{"formula": "NbMo2PtSe8", "sg": "P2/m, No. 10", "xc": "r²SCAN+rVV10", "⟨d⟩ from the Nb site to its 6 NNs [Å]": 2.583}
{"formula": "NbSTe", "sg": "Cm, No. 8", "xc": "r²SCAN+rVV10", "⟨d⟩ from the Nb site to its 6 NNs [Å]": 2.643}
{"formula": "HfSn2NbS8", "sg": "C2/m, No. 12", "xc": "DFT-r2SCAN", "⟨d⟩ from the Nb site to its 6 NNs [Å]": 2.485}
{"formula": "NbMo3S7Se", "sg": "Cm, No. 8", "xc": "r²SCAN+D3(BJ)", "⟨d⟩ from the Nb site to its 6 NNs [Å]": 2.444}